We ran r²SCAN on orthorhombic BaSrCuGe₃ [Fmmm] and found that its ε_2^inter(3 eV) is 13 and its ε_2^inter(5 eV) is 6.5. We ran r2SCAN+rVV10 on CsBr2Cl6 [C2/c] and found that its cell volume per atom is 30 Å³ per atom. We ran r²SCAN on monoclinic Sc₄N₂S₃ [C2/m] and found that its n-type DOS effective mass is 2.9 m_e, its effective conduction band density of states (300 K) is 1.2e+20 cm^-3, its energy separation to the next conduction band is 0.94 eV, its hole effective mass is 0.71 m_e, its effective hole mass for density of states calculations is 1.1 m_e and its hole effective density of states (Nv) at 300 K is 3e+19 cm^-3. When tetragonal FrAcF₄ [P4/mmm] is calculated with HSE06, the theoretical band gap is 7.4 eV. When tetragonal Sr₂Zn₃InSn₄ [P4̄m2] is calculated with r²SCAN, the elastic constant C11 is 61.4 GPa, the elastic constant C12 is 58.1 GPa, the elastic constant C13 is 27.9 GPa, the elastic constant C33 is 99.1 GPa, the elastic constant C44 is 29.3 GPa and the elastic constant C66 is 17.8 GPa. We ran HSE06 on orthorhombic Li₂CdSiO₄ [Pmn2₁] and found that its theoretical band gap is 4.6 eV. We ran r²SCAN on Ho2In [P63/mmc] and found that its Ho 5d contribution to N(E_F) in states per eV per Ho atom is 1.17, its In 5s contribution to N(E_F) in states per eV per In atom is 0.013 and its In 5p contribution to N(E_F) in states per eV per In atom is 0.25. When orthorhombic CrCm₂SbO₇ [Imma] is calculated with r2SCAN+U, the heat of formation is -2.8 eV/atom. When MgMn3O(PO4)3 [P21/m] is calculated with r2SCAN+U, the number of electrons in occupied 3d states per Mn atom is 4.9, the centre of gravity of the occupied Mn 3d states with respect to the top of the valence band is -3.39 eV, the number of electrons in occupied 3p states per P atom is 1.0, the centre of gravity of the occupied P 3p states with respect to the top of the valence band is -5.55 eV, the number of electrons in occupied 2p states per O atom is 5.1 and the centre of gravity of the occupied O 2p states with respect to the top of the valence band is -3.33 eV. When monoclinic RuP₃O₉ [C2/c] is calculated with r²SCAN, the n-type DOS effective mass is 19 m_e, the effective conduction band density of states (300 K) is 2e+21 cm^-3, the E(next same-spin CB) − E(lowest CB) is 0.00 eV, the hole effective mass is 15 m_e, the effective hole mass for density of states calculations is 8.4 m_e and the hole effective density of states (Nv) at 300 K is 6.2e+20 cm^-3. We ran r²SCAN on monoclinic RbCoHfS₃ [P2₁/m] and found that its modulus of the Co atomic spin moment with SO coupling is 1.72 μ_B. We ran r²SCAN on Ta6Mo5Ga [Immm] and found that its reflectance at 450 nm is 53 %, its reflectance at 550 nm is 56 %, its reflectance at 633 nm is 59 % and its reflectance at 650 nm is 60 %. When cubic NiFeCr₄S₈ [F4̄3m] is calculated with r²SCAN, the unscreened plasma frequency is 0.19 eV, the Fermi velocity v_F (rms) is 0.85 ×10⁵ m/s and the transport spin polarisation is 99 %. We ran r²SCAN on tetragonal LaPt₂GaSi [P4/nmm] and found that its electric field gradient V_zz at La is 2.79 ×10²¹ V/m², its EFG asymmetry parameter η at the La site is 0.00, its size of the La NMR quadrupolar coupling C_Q is 13.9 MHz, its highest La NQR frequency is 2.98 MHz, its electric field gradient V_zz at Ga is -2.63 ×10²¹ V/m² and its EFG asymmetry parameter η at the Ga site is 0.00. When monoclinic PdF₅ [C2/c] is calculated with r2SCAN+rVV10, the energy above the ground-state hull is 34 meV per atom, the E_coh is 2.62 eV/atom and the theoretical density is 4.61 g/cm³. We ran r²SCAN on tetragonal TiZn₂Al [P4/mmm] and found that its elastic constant C11 is 207 GPa, its elastic constant C12 is 72.0 GPa, its elastic constant C13 is 71.2 GPa, its elastic constant C33 is 199 GPa, its elastic constant C44 is 91.9 GPa and its elastic constant C66 is 96.9 GPa.